Simulation summary

Pb2Cd3ZnSe6 (P4/mmm) (at 1 GPa) was studied in PET-OMAD-S (machine-learned potential), where its volume per atom equals 23.5 Å^3/atom.